formula & space group & measured & theory & result \\
\hline
Sr4Al6MoO16 & I-4m2 & - & r²SCAN & average Sr Bader charge 1.68 e; average Al Bader charge 2.57 e; average Mo Bader charge 2.66 e; average O Bader charge -1.55 e \\
C10H18CaO5 & P-1 & - & r2SCAN with spin–orbit coupling & magnitude of the valence-band spin splitting 0.00 meV; valence-band spin-splitting coefficient α 0.00 eV Å; CB spin splitting 0.00 meV; conduction band spin splitting parameter αc 0.00 eV Å \\
C4H12BrP & P63mc & - & r2SCAN+rVV10 & B0 8 GPa \\
Ti8CoAg3 & P4/mmm & - & r²SCAN & Ti 3d contribution to N(EF) in states per eV per Ti atom 0.57; Co 3d contribution to N(EF) in states per eV per Co atom 0.25; Ag 4d contribution to N(EF) in states per eV per Ag atom 0.040 \\
Mn2GeO4 & Pbam & Mn2GeO4 (phase not stated): longitudinal speed of sound = 7.2 km/s (polycrystal, complex structure, not olivine, bulk density 5.03 g/cm3), transverse speed of sound = 3.68 km/s (polycrystal, complex structure, not olivine, bulk density 5.03 g/cm3) & r2SCAN+U & ratio of bulk to shear moduli (K/G) 2.49; longitudinal wave speed cL 7.04 km s⁻¹; shear wave velocity 3.60 km s⁻¹; vm 4.03 km s⁻¹; θD 552 K; minimum phonon thermal conductivity 1.7 W/m·K \\
Ca2Ag3RuO6 & C2/m & - & r2SCAN shifted to the HSE06 gap & refractive index nb at 589 nm 2.66; index of refraction for a-polarized light (589 nm) 2.69; refractive index n for 589 nm light polarised normal to (001) 2.96 \\
Zr2Mn3 & Fdd2 & - & r²SCAN & resistivity × MFP, worst axis 30.9 ×10⁻¹⁶ Ω m²; current spin polarisation P 30 % \\
CrNb2S6 & C2/m & - & r2SCAN+rVV10 & on-site magnetic moment m_Cr 2.52 Bohr magnetons; on-site magnetic moment m_Nb -0.07 Bohr magnetons \\